DFT results

Crystal	Space group	System	Functional	Remark	Result
amorphous InGaZnO4	-	O atom (neighbours Ga at 1.85 Å (which has 4 O), Ga at 1.89 Å (4 O), In at 2.15 Å (6 O); 2.51 Å from the defect) at an O vacancy (charge +2; the missing O was bonded to 2 Ga and 1 Zn; nearest metals Zn at 1.6 Å, Ga at 2.3 Å, Ga at 2.3 Å, Ga at 2.6 Å and Ga at 3.2 Å)	r²SCAN with a full core hole	such values missed their lab check; a learned potential made the glass	O K-edge XANES onset shift (same atom, with defect minus without) 0.07 eV; ΔE_centroid (O K-edge XAS, relative to the same atom without the defect) -0.33 eV
pristine Mo(110)	-	ordered monolayer of the phosphonic acid C11H25O4P (R-PO(OH)2 → RPO3H* + ½ H2, R = 11-hydroxyundecyl)	optB88-vdW on rev-vdW-DF2 geometries	this kind of calculation missed its lab check	packing density with the lowest energy per molecule among 3.58, 4.09 and 4.77 4.77 molecules/nm²
[Sn(C2H3O2)(OH)3(H2O)2] dissolved in water	-	octahedral, singlet, ligand bound by 1 carboxyl O; ligand, in any protonation state: acetate	B3LYP-D4/C-PCM with 12 explicit outer waters	-	mean length of the Sn–O bonds to the ligand's carboxyl donors 2.125 angstrom; Sn–O(H) bond length (avg.) 2.043 angstrom; average tin–water bond length 2.160 angstrom; number of solute–outer water hydrogen bonds with the solute as donor 5; number of hydrogen bonds donated to the solute by outer-shell water molecules 7
iPrOH adsorbed on W(110), with half a layer of O in threefold hollows (2×1)	-	adsorbed without dissociation, 0.88/nm²	rev-vdW-DF2	-	shortest O-W bond length between adsorbate and surface 2.22 angstrom
reaction Mo((CH3)3CN)2(N(CH3)2)2(NH2)* + H* → Mo((CH3)3CN)2(N(CH3)2)(NH2)* + HN(CH3)2* on Mo/N-terminated β-Mo2N(001)	-	-	r²SCAN+rVV10//rev-vdW-DF2	this method puts whole depositions too far uphill	ΔE_rxn (species adsorbed separately) -1.80 eV
substrate-free Hf0.5Zr0.5O2 film 3 cation layers thick, cut parallel to the (111) plane of the monoclinic P21/c crystal	-	cations ordered in alternating Hf and Zr planes, 4 H2O per surface, in-plane cell area 49 Å²	r²SCAN+rVV10	not checked against measurements; sensitive to the arrangement of H	average bond length d of OH with 2 cation neighbors on the lower-vacuum-level side 2.15 angstrom; ⟨q_Bader⟩ for OH coordinated by 2 cations on the lower-E_vac surface -0.69 e; mean bond distance of H2O attached to 1 cation on the side with the lower vacuum level 2.37 angstrom; mean q_Bader of H2O bound to 1 cation (face with lower E_vac) 0.01 e
dimerized (100) surface of Si0.5Ge0.5 with (2×1) periodicity and one hydrogen atom adsorbed on each dimer atom	-	C atom (in C5H3F6O2; bonded to H and 2 C) of reacted hexafluoroacetylacetone (enol) (turned into C5H3F6O2 (with H from the slab, on Si)), surface concentration Γ = 0.82 nm⁻²	r²SCAN+rVV10	one random arrangement of the alloy; other products may be lower	C–H bond length 1.08 angstrom; min. C-C bond distance 1.34 angstrom; d_max(C–C) 1.49 angstrom; Δz above the uppermost heavy atom of the adsorbate-free surface 3.0 angstrom
α-quartz SiO2	P3_221	B–As defect pair (B_Si–As_Si), charge 0, C1 symmetry, local vibrational mode: the 2nd highest of 3, in a phonon gap	HSE06 at r²SCAN's lattice	its lab check passed, but had no case like this; the structure may be metastable in r2SCAN	harmonic vibrational wavenumber 952 cm-1
vacant N site near the interface of Si3N4 on both polar faces of Al0.25Ga0.75N	-	interface 2 between Al0.25Ga0.75N (N face, (000-1)) and amorphous Si3N4, 3.7 Å into the Si3N4, 3 Si nearest neighbours, EF at VBM (Al0.25Ga0.75N), with respect to N2 molecules	DFT-HSE06	one site in one model; not checked against measurements	E_f (q = +2) -0.43 eV; E_f (q = +1) -0.02 eV
pristine Cu(111)	-	surface Cu atom (bonded to 9 Cu, and to C of the adsorbate; 0.1 Å above the adsorbate-free surface's top heavy atom; one of 2 alike) beside intact adsorbed W(CO)6, surface concentration Γ = 1.14 nm⁻²	r²SCAN on r²SCAN+rVV10 geometries	at best metastable, as a reacted form is lower	Q_Bader of Cu (ground state) 0.03 e; final-state Bader charge of Cu, including the core-hole charge 0.50 e
cubic Al3Sc	Pm-3m	C trapped at a vacancy of Sc, C coordinated by 4 Al and 1 Sc	DFT-r2SCAN	-	shortest C-Al interatomic distance 1.98 angstrom; shortest C-Sc interatomic distance 2.25 angstrom; off-center displacement of C from the vacancy at the nearest ideal Sc site 1.93 angstrom
GaN	-	Co substituting for Ga, charge 0, spin 2, about Cs symmetry, nucleus: Ga with 4 N at 1.94 to 1.96 Å, 3.16 Å from the atom with the most spin	r²SCAN on HSE06 geometries	-	nuclear quadrupole coupling constant (NQCC) of gallium-69 6.01 MHz; ∫(ρ↑ − ρ↓) dV over the atom's Voronoi cell 0.011 electrons
α-Al2O3(0001) slab with a fluorinated surface holding 15.3 F per nm²	-	ligand transfer F* + Si(CH3)4 → CH3* + SiF(CH3)3, which hands CH3 to a top Al atom (originally bonded to 3 O and 3 F), 1.37 nm² supercell	RPBE//r²SCAN+rVV10	r2SCAN+rVV10 missed its lab check on barriers; a surface atom is also pulled from its site	Ea from the adsorbed state 3.14 eV; transition-state energy relative to the separated reactants 3.30 eV; Ea,rev (from the adsorbed products) 1.60 eV; maximum energy climb along the path through desorption, from any state to a later one 3.30 eV
rutile cell of 8 TiO2 formula units with substitution of 1 Al for Ti and 1 F for O	-	lowest-energy configuration found, (001) film under 0% biaxial strain, space group Cm, ideal rutile axes with a ≤ b, single domain at 0 K and constant strain	DFT (LDA)	the same calculation in r2SCAN+rVV10 missed its lab check; undoped rutile TiO2 comes out much too soft	smallest principal static dielectric constant εs,min 69.2; principal static dielectric constant ε2 (ε1 ≤ ε2 ≤ ε3) 93.9; static dielectric constant κ along the highest-permittivity principal axis 121
reaction Ti(N(CH3)2)4* + H* → Ti(N(CH3)2)3* + HN(CH3)2* on Si-terminated C49-TiSi2(021) (axes a < c < b)	-	-	rev-vdW-DF2	this method missed its lab check; the saddle is only one stage's, and another may be higher; DFT didn't follow the whole path	ETS − EIS, with the reactants adsorbed separately as the initial state 0.91 eV
O vacancy in amorphous Ga–Zn–O with a cation ratio Ga:Zn of 1:1	-	realization no. 8 of the 162-atom cell	HSE06 (relaxed in HSE06)	a learned potential made the glass; not checked against measurements	percolation barrier for migration, referenced to the deepest site, charge +2 2.32 eV